Crystal & Symmetry & Case & Method & Lattice constant a [Å] & Lattice constant c [Å] & Mean distance from the doped site to its 12 nearest neighbours [Å] & Change in volume per atom [%] \\
\hline
PbAl2Mn2Ge & No. 99 & Mo replacing Mn, 12.5% Mo & DFT-LDA & 4.000 & 6.018 & 2.731 & 2.536 \\